We ran r2SCAN+SOC on Si substituting for C in TiNb3CN3 (Pm-3m) (1 in 4) (remark: doubtful: it includes the strain energy of another functional's geometry) and found that its energy of substitution is 4.33 eV.
When sulfur substituting for oxygen (S_O) (site 2 of 2) in 9R-barium ruthenate (1/18 substitution) is calculated with DFT (r2SCAN), the energy of substitution is 2.42 eV.
When Ba substituting for Na in NaLaOsH6 (F-43m) (1 in 8) is calculated with DFT-PBEsol, the energy of substitution is 0.73 eV.
We ran DFT (LDA) on Nb substituting for In in InN (F-43m) (1 in 16) (remark: doubtful: it includes the strain energy of another functional's geometry) and found that its energy of substitution is -1.34 eV.
We ran WC on Ge substituting for In in Au2Zn2In (I4/mmm) (1 in 5) (remark: doubtful: it includes the strain energy of another functional's geometry) and found that its energy of substitution is 0.58 eV.
We ran PET-OMat-S+D3(BJ) (machine-learned potential) on tin substituting for aluminum (Sn_Al) in ScInAlN3 (P2/m, No. 10) (1/4 substitution) and found that its energy of substitution is 3.10 eV.
We ran PET-MAD-S 1.6 (machine-learned potential) on Al substituting for Zn (next to 2 Se and 2 Te) in Zn4SSe2Te (Amm2) (1 in 16) and found that its energy of substitution is 0.04 eV.
When hafnium substituting for calcium (Hf_Ca) in CaAgCu4 (F-43m, No. 216) (1/4 substitution) is calculated with DFT (LDA) (remark: doubtful: it includes the strain energy of another functional's geometry), the energy of substitution is -0.18 eV.